r2SCAN meta-GGA run on MgNb₄Ir₅ [P4/mmm, tetragonal] finished: formation energy = -0.56 eV atom⁻¹
r2SCAN+U run on TiSnNbO6 [P-31c] finished: ε2^inter(3 eV) = 0.06, ε2^inter(5 eV) = 6.1
r2SCAN meta-GGA run on Ti₃Ir₂Pd [P4/mmm, tetragonal] finished: absorptive part ε2 of the interband dielectric function averaged from 800 to 2500 nm = 42
r2SCAN meta-GGA run on Pb₂Cu₇(AsO₄)₆ [P-1, triclinic] finished: calculated smallest direct gap = 1.28 eV, bandgap calculated with spin–orbit coupling (SOC) = 1.12 eV
r2SCAN meta-GGA run on CaScPt₂ [P4/mmm, tetragonal] finished: ε2^inter(3 eV) = 4.4, ε2^inter(5 eV) = 12
r2SCAN meta-GGA run on CsAmMo₂O₈ [Pccm, orthorhombic] finished: modulus of the Am atomic spin moment with SO coupling = 5.24 μB
r2SCAN+rVV10 run on NaBiIn₄S₈ [R3m, rhombohedral] finished: electron effective mass for density of states calculations = 0.17 mₑ, effective density of states for electrons at T = 300 K = 1.8e+18 cm⁻³, splitting between the lowest and second-lowest conduction bands = 1.18 eV, effective hole mass = 1.3 mₑ, mh* (DOS) = 5.4 mₑ, valence-band effective DOS at 300 K = 3.1e+20 cm⁻³
r2SCAN+rVV10 run on Ba₂GeSe₄ [Ama2, orthorhombic] finished: distance to the convex hull = 37 meV per atom, cohesive energy per atom = 4.33 eV atom⁻¹, density = 4.91 g/cc